Simulation summary

rev-vdW-DF2//r2SCAN+rVV10 predicts that the removal of one surface atom as SiF4(g) on Si(110), with one H on each top Si atom, after replacing 9.6 H per nm² by F (1.25 nm² cell) (remark: not checked against measurements; an upper bound) has a ΔE_removal at the most favorable site found, with any ligands drawn from the surface of 2.65 eV.